First-principles data

A neutral vacancy on the palladium sublattice (VPd) (next to 2 Cu and 10 Pd) in Cu1 Pd7 (#225) (calculated in a cell of 32 atoms) was studied in DFT (r2SCAN) (remark: doubtful), where its density of states within about 0.4 eV of the Fermi level equals 1.330 states/eV per atom.
Au13 Cu2 (#2) was studied in DFT (r2SCAN) (remark: doubtful), where its density of states within about 0.4 eV of the Fermi level equals 0.247 states/eV per atom.
Within vdW-DF3-opt2, a substitutional antimony impurity at the germanium site (SbGe) (site 3 of 3) in Ca2 Ge4 Pt3 Ta1 (#21) (1 of 12 replaced) is found to have a density of states within about 0.4 eV of the Fermi level of 0.440 states/eV per atom.
Cu1 Gd1 O4 Y1 (#63) was studied in DFT (r2SCAN), where its volume equals 13 Å³/atom.
The (100) surface of Bi1 Nb5 (#65) (9.2 Å thick layer) was studied in DFT-PBEsol, where its calculated band gap equals 0.0 eV.
Within r²SCAN+rVV10, a substitutional yttrium impurity at the barium site (YBa) in Ba1 Cu2 O2 (#141) (1 of 6 replaced) is found to have a substitution energy of -0.1 eV.
The (010) surface of ordered In₀.₆Al₀.₄P₀.₆Sb₀.₄ (#8) (4.2 Å thick layer) was studied in vdW-DF2 (remark: doubtful: it includes the strain energy of another functional's geometry), where its surface energy equals 0.4 J/m2.
Within CHGNet 0.3.0 (machine-learned potential), the (112̄0) surface of ordered Ba₀.₇₅Ca₀.₂₅ (#187) (4.2 Å thick layer) (remark: doubtful: a label or description may not fit the structure that was computed) is found to have a surface energy of 0.3 J/m2.
Within HSE03, a neutral vacancy on the copper sublattice (VCu) in infinite-layer barium cuprate (calculated in a cell of 32 atoms) is found to have a density of states within about 0.4 eV of the Fermi level of 0.130 states/eV per atom.
Hf2 N3 Sc2 (#2) was studied in HISS, where its density of states within about 0.4 eV of the Fermi level equals 0.245 states/eV per atom.
Within DFT (r2SCAN), Fe2 Mn1 Ti3 (#123) is found to have a density of states within about 0.4 eV of the Fermi level of 0.455 states/eV per atom, a spin polarisation near the Fermi level of -47.19 % and a largest spin moment on one atom of 1.010 μB.
Within DFT-PBEsol, Nb substituting for Pd in PdSe2 (Pa-3) (1 in 8) is found to have a density of states within about 0.4 eV of the Fermi level of 0.606 states/eV per atom.